* monoclinic La2YThN4 in No. 10, temperature: 1500, phases: crystal: DFT-r2SCAN AIMD crystal volume at 1500 K 18.04 Å³ per atom